Simulation summary

r2SCAN run on InGaZnO4 (amorphous), O atom (bonded to 1 Ga and 2 Zn; 2.72 Å from the defect) at interstitial H (charge -1; as H on metal; nearest metals Zn at 1.7 Å, Zn at 1.7 Å, In at 2.6 Å, Ga at 3.3 Å and Zn at 3.3 Å) (remark: such values missed their lab check; a learned potential made the glass; usually not the lowest form at this charge) finished: C_Q (e²qQ/h) of ¹⁷O = 5.13 MHz, EFG tensor asymmetry = 0.70